Calculated properties

We ran PBEsol on YSc2Se3 (P-3m1) and found that its formation energy is -1.7 eV/atom.